Simulation summary

Formula  System  Method  Remark  Result
AlCl-covered Al-terminated Al₃Ta(110)  periodic surface cell of 1.4 square nanometres  RPBE//rev-vdW-DF2  not checked against measurements  mean adsorption energy per adsorbate (negative if bound) (4.3 per nm²) -1.57 eV; mean adsorption energy per adsorbate (negative if bound) (5.7 per nm²) -1.55 eV; mean adsorption energy per adsorbate (negative if bound) (8.6 per nm²) -1.44 eV; mean adsorption energy per adsorbate (negative if bound) (10.0 per nm²) -1.28 eV; mean adsorption energy per adsorbate (negative if bound) (12.9 per nm²) -0.80 eV
layer of ethylbenzene adsorbed on the Ru(101̄5) surface  1.35 nm² cell, PhEt: ethylbenzene  r²SCAN+rVV10//rev-vdW-DF2  not checked against measurements; a forced packing, past saturation  mean adsorption energy per adsorbate (negative if bound) (4.4 per nm²) -0.58 eV
AlCl adlayer on the Al/Ir-terminated IrAl(110) surface  periodic surface cell of 1.02 square nanometres  optB88-vdW//rev-vdW-DF2  not checked against measurements  mean adsorption energy per adsorbate (negative if bound) (1.0 per nm²) -3.25 eV; mean adsorption energy per adsorbate (negative if bound) (2.9 per nm²) -3.22 eV; mean adsorption energy per adsorbate (negative if bound) (3.9 per nm²) -3.23 eV; mean adsorption energy per adsorbate (negative if bound) (4.9 per nm²) -3.18 eV; mean adsorption energy per adsorbate (negative if bound) (5.9 per nm²) -3.13 eV; mean adsorption energy per adsorbate (negative if bound) (6.8 per nm²) -3.05 eV
an adlayer of cod on Ir(111)  1.61 nm² cell, cod: 1,5-cyclooctadiene  optB88-vdW//rev-vdW-DF2  not checked against measurements; a forced packing, past saturation  mean adsorption energy per adsorbate (negative if bound) (3.7 per nm²) -1.33 eV; mean adsorption energy per adsorbate (negative if bound) (4.3 per nm²) -0.53 eV; mean adsorption energy per adsorbate (negative if bound) (5.0 per nm²) 1.15 eV